Simulation summary

Compound & Space group & Case & Functional & Remark & Result \\
\hline
neutral S atom interacting with a neutral Nb atom in vacuum & - & lowest state found, E(AB) − E(A) − E(B) & scalar-relativistic LDA & not checked against measurements & potential energy of interaction with the atoms 1.8 Å apart -4.730 eV; potential energy of interaction with the atoms 2 Å apart -6.573 eV \\
an O vacancy with added F near the interface of amorphous SiO2 on amorphous InGaZnO4 (model 2) & - & 0.4 Å into the amorphous SiO2 from interface 1 & DFT-HSE06 & one site in one model & net spin moment of the cell at charge +1 0.00 Bohr magnetons; length of the shortest bond formed by the F atom, with Si, charge state +1 1.64 angstrom; intrinsic atomic orbital charge, F atom, q = +1 -0.50 e \\
CHC(C)O/Cu(111) adsorption system & - & - & rev-vdW-DF2 & - & net QTAIM charge on the adsorbate -1.04 e; change in work function due to adsorption of one adsorbate per 0.9 nm² 0.91 eV; wavenumber of the stiffest harmonic adsorbate mode 2900 cm⁻¹ \\
diamond cubic Si & Fd-3m & Cr on Si's site, neutral, 2 unpaired electrons & r2SCAN + T-matrix & not checked against measurements; leaves out scattering by the defect's spin or reorientation & frequency of resonant phonon scattering 3.0 THz \\
single Cu adatom on the Au(111) surface & - & - & transition-state theory on r2SCAN+rVV10 & this method missed its lab check on barriers; only a scale, as the barrier is under 3 kT & rate constant k$_{hop}$(250 °C) per path, easiest direction 1.7e+11 s⁻¹; rate constant k$_{hop}$(400 °C) per path, easiest direction 3.1e+11 s⁻¹ \\
the reaction Ru(PF3)5(g) + 5/3 O3(g) → Ru(s) + 5 POF3(g) & - & - & RPBE//rev-vdW-DF2 & this method missed its lab check, putting depositions too far uphill & ΔE$_{elec}$ of reaction -13.73 eV; Gibbs reaction energy at 200 °C, all gases at 1 bar each -15.21 eV; Gibbs reaction energy at 300 °C, all gases at 1 bar each -15.51 eV; Gibbs reaction energy at 400 °C, all gases at 1 bar each -15.79 eV \\
hydroxylated monoclinic ZrO2(-111), with 4.5 bridging OH per nm² & - & reaction Mo(PhEt)2 → Mo(PhEt)* + PhEt (Mo(PhEt)2 = bis(ethylbenzene)molybdenum), 1.33 nm² cell & r2SCAN+rVV10 & not checked against measurements & reaction energy including product desorption, relative to the separated reactants -0.11 eV \\
the gas-phase oxidative addition PtCl2(CO)2 + CH3CH2I → Pt(C2H5)Cl2I(CO)2 & - & - & ωB97X-D3(BJ) & - & Pt Hirshfeld charge (first reactant) 0.33 e; second reactant's reacting C–I bond length 2.13 angstrom; C–I Mayer bond order in the second reactant (reacting bond) 1.03; second reactant's Hirshfeld charge on the reaction-site carbon atom -0.08 e \\
gallium nitride (GaN) & - & interstitial F (F$_{i}$), defect charge -1, point group C3v & RPBE at r2SCAN's lattice & further local modes may be missing & mean separation of the defect's fluorine atom from 3 neighbouring gallium atoms 2.005 angstrom \\
4H-silicon carbide & - & Ir replacing C (IrC), 4H polytype, quasicubic carbon site, +1 charge state & DFT-PBEsol & from a small supercell, whose images affect the defect strongly & minimum principal value of the onsite force-constant tensor Φ$_{ii}$ of the iridium atom 27.7 eV/Å²; on-site force constant of Ir along the intermediate principal axis 27.7 eV/Å²; largest eigenvalue of the on-site force-constant matrix of Ir 28.2 eV/Å² \\
gaseous Cr(OH)2 & - & name: dihydroxochromium & binary-encounter-Bethe (BEB) theory on Hartree-Fock orbitals with an ωB97M-V threshold & not checked against measurements; Hartree-Fock's electronic state may differ from DFT's & k$_{iz}$ (Maxwellian, T$_e$ = 2 eV) 1.3e-16 m³/s; k$_{iz}$ (Maxwellian, T$_e$ = 3 eV) 1.1e-15 m³/s; k$_{iz}$ (Maxwellian, T$_e$ = 5 eV) 7.6e-15 m³/s; k$_{iz}$ (Maxwellian, T$_e$ = 10 eV) 4.2e-14 m³/s \\
the bcc Ta(110) / hcp Ru(0001) junction & - & listed from the bottom up, matched at 9:11 surface cells, strained by up to 0.1%, each crystal's close-packed rows turned from the last one's by 5° & DFT-r2SCAN & an idealized interface & interfacial separation between the underlying Ta and the overlying Ru 2.28 angstrom; minimum Ta–Ru separation between the underlying Ta and the overlying Ru 2.58 angstrom \\